Simulation summary

Sc-Ta-Co-Bi compound ScTaCo₂Bi₂ (Pmn2₁, #31), (010) slab, 8.6 Å film
functional: PBEsol
surface energy: 1.9 J/m2

Ag-In compound AgIn (P2₁/m, #11), (100) slab, 6.5 Å film
functional: PBEsol
surface energy: 0.7 J/m2

Hf2VC3 (I4/mmm), (110) surface, 9.0 Å film
functional: PBEsol
surface energy: 1.5 J/m2

Ba-Y-Bi compound BaYBi (I4/mmm, #139), (001) slab, 9.1 Å film
functional: LDA
remark: doubtful: it includes the strain energy of another functional's geometry
surface energy: 0.3 J/m2

Co3GaAl2 (P4/mmm), (110) surface, 6.0 Å film
functional: HSE06
remark: doubtful: it includes the strain energy of another functional's geometry
surface energy: 2.3 J/m2

Ni3GeSe4 (I-42m), (100) surface, 8.1 Å film
functional: PBEsol
surface energy: 0.6 J/m2

calcium scandium antimonide (CaScSb) (I4/mmm, #139), (001) slab, 16.0 Å film
functional: mBEEF
remark: doubtful: it includes the strain energy of another functional's geometry
surface energy: 0.4 J/m2

Co-Au-Al compound CoAu₃Al₆ (P3m1, #156), (112̄0) slab, 4.2 Å film
functional: LDA
remark: doubtful: it includes the strain energy of another functional's geometry
surface energy: 1.3 J/m2

Sr-Pt-Au-Sn compound SrPtAuSn₂ (P4/nmm, #129), (100) slab, 7.0 Å film
functional: r²SCAN
remark: doubtful: the cell's symmetry or starting geometry may have kept it from a lower structure
surface energy: 0.8 J/m2

magnesium titanium nitride (MgTi₄N₅) (Immm, #71), (010) slab, 6.3 Å film
functional: HSE06
remark: doubtful: it includes the strain energy of another functional's geometry
surface energy: 1.3 J/m2

Rh-Ni compound RhNi₄ (I4/m, #87), (100) slab, 8.4 Å film
functional: HSE06
remark: doubtful: it includes the strain energy of another functional's geometry
surface energy: 1.8 J/m2

Ge6SiC (R3m), (11-20) surface, 7.6 Å film
functional: rev-vdW-DF2
remark: doubtful: it includes the strain energy of another functional's geometry
surface energy: 0.8 J/m2

RbCoBiCl6 (P312), (11-20) surface, 10.0 Å film
functional: SevenNet-0 (machine-learned potential)
surface energy: 0.1 J/m2

barium silver nitride (Ba₄Ag₂N) (P2₁/m, #11), (010) slab, 3.8 Å film
functional: HSE06
remark: doubtful: it includes the strain energy of another functional's geometry
surface energy: 0.3 J/m2

Sr-Ga compound SrGa₆ (P4/nbm, #125), (101) slab, 4.8 Å film
functional: HISS
remark: doubtful: it includes the strain energy of another functional's geometry
surface energy: 0.7 J/m2

GaAl3As3Sb (P3m1), (11-20) surface, 8.2 Å film
functional: LDA
remark: doubtful: it includes the strain energy of another functional's geometry
surface energy: 0.7 J/m2

magnesium lead sulfide (Mg₂PbS₃) (P3̄m1, #164), (112̄0) slab, 3.8 Å film
functional: r²SCAN
surface energy: 0.4 J/m2

InCrO3 (R-3), (10-11) surface, 8.6 Å film
functional: HSE06
surface energy: 2.0 J/m2

Ti3Cu2 (I4/mmm), (110) surface, 4.3 Å film
functional: r²SCAN
surface energy: 1.8 J/m2

Nb-Au compound NbAu₂ (P6/mmm, #191), (101̄0) slab, 8.0 Å film
functional: MACE-MPA-0 (machine-learned potential)
surface energy: 1.5 J/m2

(112̄0) 2H-BaNiO₃ surface, 11.2 Å film
functional: HSE06
surface energy: 0.9 J/m2

Cu-Al compound CuAl₅ (Pmmm, #47), (110) slab, 4.5 Å film
functional: PBEsol
surface energy: 1.0 J/m2

Ba-Ca compound BaCa (P4/nmm, #129), (101) slab, 8.3 Å film
functional: r²SCAN
surface energy: 0.4 J/m2

calcium antimonide (CaSb) (R3m, #160), (112̄0) slab, 7.2 Å film
functional: r²SCAN+SOC
remark: doubtful: it includes the strain energy of another functional's geometry
surface energy: 0.8 J/m2

(001) Ti₃SiC surface (Pnma, #62), 11.8 Å film
functional: r²SCAN
surface energy: 2.5 J/m2

Au-Ag-In compound AuAg₂In (P3̄m1, #164), (112̄0) slab, 9.1 Å film
functional: PET-OMat-S (machine-learned potential)
surface energy: 0.5 J/m2

HgZnS2 (Pna21), (100) surface, 10.2 Å film
functional: Stillinger-Weber (force field)
surface energy: 0.8 J/m2

Ta-Cr compound Ta₈Cr (I4/mmm, #139), (110) slab, 6.9 Å film
functional: vdW-DF3-opt2
remark: doubtful: it includes the strain energy of another functional's geometry
surface energy: 2.6 J/m2

(001) rock-salt AgCl surface (Fm3̄m, #225), 16.3 Å film
functional: TPSS
remark: doubtful: it includes the strain energy of another functional's geometry
surface energy: 0.1 J/m2

CoPtNi2 (I4/mmm), (100) surface, 9.0 Å film
functional: PET-OMat-S (machine-learned potential)
surface energy: 2.2 J/m2

Ce-Zn-Al compound CeZn₂Al₂ (I4/mmm, #139), (100) slab, 6.2 Å film
functional: SevenNet-0 (machine-learned potential)
surface energy: 1.0 J/m2

Ta-Fe-Pt compound Ta₄FePt (P4/mcc, #124), (101) slab, 7.9 Å film
functional: r²SCAN
surface energy: 2.8 J/m2